Calculated properties

rhombohedral Na₂SnTeO₆ (R3̄, No. 148) | a calculation of effective masses (r²SCAN on HSE06's structure, without spin-orbit coupling) | average hole effective mass: 3.05 mₑ | DOS effective mass of electrons mde: 0.47 mₑ | m*e along the lightest axis: 0.38 mₑ | effective electron mass mn* in the direction of largest mass: 0.53 mₑ | energy of the next band above the CBM at the same k-point, relative to the CBM: 5.00 eV | hole DOS mass: 5.78 mₑ